Zr3Nb3C2N4 [P4mm] (+3% biaxial strain in the (001) plane) was studied in PET-MAD-S 1.6 (machine-learned potential), where its energy relative to the unstrained cell equals 33.18 meV/atom and its mean in-plane stress, positive in tension equals 14.69 GPa.
Within MACE-MPA-0 (machine-learned potential), chalcopyrite MgSiN2 [I-42d] (+2.25% biaxial strain in the (001) plane, other dimensions held) is found to have an energy relative to the unstrained cell of 12.42 meV/atom and a mean in-plane stress, positive in tension of 7.831 GPa.
Within rigid-ion Morse (force field), BaSrTi2O6 [P4mm] (+0.8% biaxial strain in the (001) plane) (remark: doubtful) is found to have an energy relative to the unstrained cell of 1.108 meV/atom and a mean in-plane stress, positive in tension of 1.770 GPa.
LaAgSb2 [P4/nmm] (+1.2% biaxial strain in the (100) plane) was studied in r²SCAN, where its energy relative to the unstrained cell equals 2.617 meV/atom and its mean in-plane stress, positive in tension equals 1.297 GPa.
the cadmium zinc indium oxide CdZnIn₄O₈ [F-43m] (+1.5% uniaxial deformation along [001]) was studied in PBE, where its energy relative to the unstrained cell equals 0.905 meV/atom and its uniaxial stress, positive in tension equals 1.484 GPa.
hcp Ru [P63/mmc] (-0.75% biaxial strain in the (10-10) plane) was studied in GFN1-xTB (tight binding), where its energy relative to the unstrained cell equals 2.448 meV/atom and its mean in-plane stress, positive in tension equals -3.909 GPa.
Within r²SCAN+D3(BJ)-ATM, B1 zinc monoxide (under biaxial strain of +0.5% in the (001) plane) is found to have an energy relative to the unstrained cell of 0.356 meV/atom and a mean in-plane stress, positive in tension of 1.156 GPa.
Within PBEsol, CuPt-ordered As₂GaIn [R3m] (+3.6% biaxial strain in (0001), no Poisson relaxation) is found to have an energy relative to the unstrained cell of 27.24 meV/atom and a mean in-plane stress, positive in tension of 4.499 GPa.
Within MACE-MPA-0 (machine-learned potential), the hafnium zirconium titanium oxide Hf₂ZrTiO₈ [P-42m] (-3% uniaxial deformation along [110]) is found to have an energy relative to the unstrained cell of -0.223 meV/atom and a uniaxial stress, positive in tension of -0.060 GPa.
Within Stillinger-Weber (force field), CdSeTeZn [Pm] (under biaxial strain of +1% in the (001) plane) is found to have an energy relative to the unstrained cell of 1.677 meV/atom and a mean in-plane stress, positive in tension of 0.950 GPa.
Within rigid-ion Morse (force field), Ba3ZrTi2O9 [Pmm2] (-1% uniaxial strain along [001]) (remark: doubtful) is found to have an energy relative to the unstrained cell of 0.960 meV/atom and a uniaxial stress, positive in tension of -2.326 GPa.
Within r²SCAN+D3(BJ)-ATM, Ge₂N₃Na [Cmc2₁] (-2.25% uniaxial deformation along [010]) is found to have an energy relative to the unstrained cell of 4.162 meV/atom and a uniaxial stress, positive in tension of -4.859 GPa.
Ge₇Si [P3m1] (under biaxial strain of -1% in the (0001) plane) was studied in GFN1-xTB (tight binding), where its energy relative to the unstrained cell equals 2.279 meV/atom and its mean in-plane stress, positive in tension equals -1.536 GPa.
Within SevenNet-0 (machine-learned potential), Y2TaNbO8 [P2] (+1.5% uniaxial strain along [010]) is found to have an energy relative to the unstrained cell of 0.839 meV/atom and a uniaxial stress, positive in tension of 1.372 GPa.
Within r²SCAN, a two-dimensional (2D) nanosheet of AgBiClP (strained -1% along both in-plane axes) is found to have an energy relative to the unstrained cell of 1.425 meV/atom and a mean in-plane stress, positive in tension of -0.583 N/m.
Within Vashishta (force field), orthorhombic tridymite (SiO2) [C2221] (-1% biaxial strain in the (001) plane) is found to have an energy relative to the unstrained cell of 0.607 meV/atom and a mean in-plane stress, positive in tension of -0.689 GPa.